First-principles data

1. orthorhombic GeHSr [Cmcm, No. 63]: r2SCAN with the coupling to phonons Sommerfeld constant γ from r2SCAN 2.63 mJ/(mol K²)
2. orthorhombic boron monohydride [Fmmm, No. 69]: r2SCAN with the coupling to phonons Sommerfeld constant γ from r2SCAN 0.42 mJ/(mol K²)
3. tetragonal RuSi2Tc2 [I4/mmm, No. 139]: r2SCAN with the coupling to phonons Sommerfeld constant γ from r2SCAN 7.39 mJ/(mol K²)
4. hexagonal trititanium aluminide [P6_3/mmc, No. 194]: r2SCAN with the coupling to phonons Sommerfeld constant γ from r2SCAN 5.58 mJ/(mol K²)
5. LiAl2B4 [Immm]: r2SCAN with the coupling to phonons Sommerfeld constant γ from r2SCAN 2.39 mJ/(mol K²)
6. cubic Hg3Tl [Pm-3m, No. 221]: r2SCAN with the coupling to phonons Sommerfeld constant γ from r2SCAN 6.34 mJ/(mol K²)
7. trigonal Os2TcZr3 [P-3m1, No. 164]: r2SCAN with the coupling to phonons Sommerfeld constant γ from r2SCAN 4.60 mJ/(mol K²)
8. rhombohedral Ru2TaTi [R-3m, No. 166]: r2SCAN with the coupling to phonons Sommerfeld constant γ from r2SCAN 12.61 mJ/(mol K²)